First-principles data

* MgCdHgS3 (Cm), neutral Hg vacancy (site 2 of 2), 24-atom cell: DFT (r2SCAN) (remark: doubtful: the moment doesn't fit the electron count, so bands are partly filled on this k-mesh) total spin magnetic moment of the cell 1.778 μB, maximum local spin moment 0.405 μB
* orthorhombic Ir2ZrSi (Cmcm): hybrid DFT (HSE06) (remark: doubtful: it includes the strain energy of another functional's geometry) formation energy from the elements -1.09 eV per atom
* PdNb3, slab cut parallel to the (010) plane, thickness ≈ 9 Å, indexed as {110} in the underlying cubic cell, V substituted for the outermost Nb: DFT (PBEsol) electronic density of states near the Fermi level (within about 0.2 eV) 1.204 states/eV per atom, DOS spin polarization near E_F -0.27 %
* Rb2Ag2HfTe4 (C222): PET-OMat-S (machine-learned potential) formation energy from the elements -0.77 eV per atom
* rhombohedral RuLu6O12 (R-3), Li_i^0, supercell size: 38 atoms: DFT (r2SCAN) largest displacement magnitude among host-lattice atoms 0.182 Å
* Sc3Ir2Sn (P4/mmm), (110) surface, 8.8 Å film: DFT-LDA (remark: doubtful: it includes the strain energy of another functional's geometry) γ_surf 1.66 J/m^2
* MnCo2Sn (P4/mmm), neutral Sn-on-Mn antisite, 32-atom cell: DFT (r2SCAN) average outward displacement of the defect's nearest neighbors 0.040 Å, largest displacement magnitude among host-lattice atoms 0.089 Å
* rhombohedral AlPtCaSr(11-20) surface (R3m), 8.6 Å slab: DFT (r2SCAN) γ_surf 0.74 J/m^2